| crystal | space group | theory | result |
|---|---|---|---|
| GaSbO4 | P-421m | hybrid DFT (HSE06) | computed band gap 3.02 eV |
| ZnSc2Se4 spinel | - | DFT (r2SCAN) | energy of formation -1.64 eV per atom |
| Lu2IrPt | Fm-3m | DFT (r2SCAN) | energy of formation -1.16 eV per atom |
| rhombohedral ordered K0.5Na0.5BO2 | R3, rhombohedral | r2SCAN, of the electrons alone, at long wavelengths | refractive index 1.530; birefringence 0.103 |